Calculated properties

In3Ga3S8 [Imm2], neutral S vacancy (site 4 of 4), 28-atom cell, from the pure elements
functional: PBEsol+D3(BJ)
remark: doubtful: it includes the strain energy of another functional's geometry
formation energy E_f: 2.23 eV

Pt4HfSe10 [P-3m1, no. 164], neutral selenium vacancy (site 2 of 5), 45-atom supercell, elemental reference states
functional: PET-OMAD-S (machine-learned potential)
remark: doubtful: it includes the strain energy of another functional's geometry
formation energy E_f: 1.94 eV

Ta2Hf3C5 [C2/m, no. 12], neutral carbon vacancy (site 2 of 3), 30-atom supercell, elemental reference states
functional: r²SCAN
formation energy E_f: 1.09 eV

Na2H4AlO4Cl [P4/nmm], neutral Al vacancy, 48-atom cell, from the pure elements
functional: LDA
remark: doubtful: it includes the strain energy of another functional's geometry
formation energy E_f: 9.04 eV

Al8Ni4Ca [C2/m, no. 12], neutral nickel vacancy, 26-atom supercell, elemental reference states
functional: r²SCAN+rVV10
formation energy E_f: 2.32 eV

Cu2AgSbTe4 [I-42m, no. 121], neutral silver vacancy, 40-atom supercell, elemental reference states
functional: r²SCAN
formation energy E_f: 0.44 eV

Au2Nb [I4/mmm, no. 139], neutral antisite niobium on the gold sublattice, 27-site supercell, μ_Nb at the Nb-rich limit
functional: HSE06
remark: doubtful: it includes the strain energy of another functional's geometry
formation energy E_f: -0.11 eV

Ru6Nb2TaTi3 [P-3m1, no. 164], neutral titanium vacancy (site 2 of 2), 36-atom supercell, elemental reference states
functional: PET-OMat-S (machine-learned potential)
formation energy E_f: 2.12 eV